Calculated properties

Formula  Space group  Theory  Result
La2CoAu  R-3m  r²SCAN  total DOS at the Fermi energy calculated with SOC 0.38 per eV per atom
CsPaH₂Br₈  P1̄, #2  r2SCAN+rVV10  mean net atomic charge of Cs from Bader analysis 0.87 e; mean net atomic charge of Pa from Bader analysis 2.43 e; mean net atomic charge of H from Bader analysis 0.18 e; mean net atomic charge of Br from Bader analysis -0.46 e